ordered ZrMoSi1.5Ge0.5 [#6]; PBE; mean distance from the Mo site to its 11 nearest neighbours 2.840 Å